Computed values

EuRhSi₃(100) slab in I4mm, 6.2 Å thick layer / r²SCAN / mean density of states in a window of roughly ±0.2 eV centred on EF 0.862 states/eV per atom / spin polarisation of the electronic states near the Fermi level 60.49 % / max. atomic spin moment ms 6.475 μB
ZrTi₅C₆(010) slab in C2/m, 4.6 Å thick layer / r2SCAN+SOC / mean density of states in a window of roughly ±0.2 eV centred on EF 0.524 states/eV per atom
SrAu2Cu in R-3m, (10-10) surface, 10.2 Å film / HISS / mean density of states in a window of roughly ±0.2 eV centred on EF 0.273 states/eV per atom
Cu₇In₆(101̄1) slab in R3̄m, 8.9 Å thick layer / r²SCAN / mean density of states in a window of roughly ±0.2 eV centred on EF 0.287 states/eV per atom
Ag₄Al₃(100) slab in Immm, 6.1 Å thick layer / v2-sregTM (remark: doubtful) / mean density of states in a window of roughly ±0.2 eV centred on EF 0.404 states/eV per atom
Sc₃PtZn₃Si₂(101̄0) slab in P6̄2m, 16.9 Å thick layer / GGA-PBEsol / mean density of states in a window of roughly ±0.2 eV centred on EF 0.408 states/eV per atom
Fe₃Al(101̄1) slab in P6₃/mmc, 9.0 Å thick layer / GGA-PBEsol / mean density of states in a window of roughly ±0.2 eV centred on EF 0.983 states/eV per atom / spin polarisation of the electronic states near the Fermi level -31.50 % / max. atomic spin moment ms 2.510 μB
Zr₂TaSe₆ in C2/m / rVV10 / mean density of states in a window of roughly ±0.2 eV centred on EF 0.360 states/eV per atom
NiAuSn₆(100) slab in C2/m, 9.4 Å thick layer / r²SCAN / mean density of states in a window of roughly ±0.2 eV centred on EF 0.355 states/eV per atom
NiCu₄(101) slab in I4/mmm, 9.9 Å thick layer / r²SCAN / mean density of states in a window of roughly ±0.2 eV centred on EF 0.545 states/eV per atom
La₃ZnN in R3̄c / HSE / mean density of states in a window of roughly ±0.2 eV centred on EF 0.261 states/eV per atom
Heusler MnFe₂Al in Fm3̄m / r2SCAN+rVV10 (remark: not the ground state) / mean density of states in a window of roughly ±0.2 eV centred on EF 1.110 states/eV per atom / Fermi-surface average of vF 1.884 10⁵ m/s / spin polarisation of the electronic states near the Fermi level -41.84 % / max. atomic spin moment ms 2.307 μB
MgScAu₂(110) slab in Fm3̄m, 7.0 Å thick layer / r²SCAN / mean density of states in a window of roughly ±0.2 eV centred on EF 0.500 states/eV per atom
Mg₃RhAg₂, (101)-oriented film, ≈9-Å-thick layer with the outermost Ag substituted by Au, indices in the ordered crystal's lattice basis / HSE12s+SOC / mean density of states in a window of roughly ±0.2 eV centred on EF 0.347 states/eV per atom
YPtPdIn(110) slab in F4̄3m, 7.1 Å thick layer / TM / mean density of states in a window of roughly ±0.2 eV centred on EF 0.597 states/eV per atom
tetragonal rutile VO₂ / r2SCAN+rVV10 / mean density of states in a window of roughly ±0.2 eV centred on EF 0.456 states/eV per atom / spin polarisation of the electronic states near the Fermi level 100 % / max. atomic spin moment ms 1.117 μB
Ti₃TaAl₂C₂ in P3m1 / HSE / mean density of states in a window of roughly ±0.2 eV centred on EF 0.262 states/eV per atom
Mn₃Co₂(001) slab in C2/c, 5.8 Å thick layer / GGA-PBEsol (remark: doubtful) / mean density of states in a window of roughly ±0.2 eV centred on EF 1.353 states/eV per atom / spin polarisation of the electronic states near the Fermi level -12.57 % / max. atomic spin moment ms 3.161 μB
Mo₂Ru₅ in R3̄m / optB88-vdW / mean density of states in a window of roughly ±0.2 eV centred on EF 1.173 states/eV per atom
Ti8Ta6Al in R-3, (0001) surface, 11.2 Å film / GGA-PBEsol / mean density of states in a window of roughly ±0.2 eV centred on EF 1.435 states/eV per atom
CoMnS₃ in P2₁/m / r²SCAN / mean density of states in a window of roughly ±0.2 eV centred on EF 0.349 states/eV per atom / spin polarisation of the electronic states near the Fermi level 99.89 % / max. atomic spin moment ms 3.713 μB
SrN(001) slab in C2/m, 19.9 Å thick layer / optB88-vdW / mean density of states in a window of roughly ±0.2 eV centred on EF 0.588 states/eV per atom
HfTi₆Sn₄(101̄1) slab in R3̄m, 9.5 Å thick layer / r²SCAN / mean density of states in a window of roughly ±0.2 eV centred on EF 0.984 states/eV per atom
TiRu3Al2 in P-3m1, (10-10) surface, 11.1 Å film / r²SCAN / mean density of states in a window of roughly ±0.2 eV centred on EF 0.573 states/eV per atom